Compound  Theory  Remark  Result
amorphous hafnium strontium magnesium oxide (Hf0.72Sr0.18Mg0.1O1.72)  r2SCAN  a learned potential made the glass  ε(0) 17.907
amorphous aluminum hafnium yttrium oxide (Al0.66Hf0.24Y0.1O1.62)  r2SCAN with HSE06's shift  a learned potential made the glass  calculated band gap energy by the Tauc method 5.827 eV; n at 633 nm 1.817
amorphous Si68P20K12 oxide  r2SCAN+rVV10  a learned potential made the glass  mass density 2.32 g/cm^3
amorphous Ti60Pb40 oxide  r2SCAN+rVV10  a learned potential made the glass  mass density 5.95 g/cm^3